DFT results

With ωB97M-V/SMD//B3LYP-D4, we obtain for the first transition state in the aqueous cleavage of the B-N bond of B(NH2)(OH)-NHB(NH2)2 (a cluster model of boron nitride) by H3PO4 (3 further explicit waters, etchant at 1 mol/L, associative path; at this point: B-O forms and H transfer) a Wiberg bond index (WBI) for the B-N bond to the departing group of 1.03, an IAO net charge q(B) of the central atom of 0.85 e, a partial charge on the leaving nitrogen from intrinsic atomic orbital analysis of -0.84 e and a WBI of the forming B–O bond of 0.22.